DFT results

orthorhombic AlAs2In3Sb2 [Amm2]
functional: LAK
remark: doubtful: it includes the strain energy of another functional's geometry
excess enthalpy over a mechanical mixture of Amm2 In3AlSb4 and Amm2 In3AlAs4: 34.31 meV per atom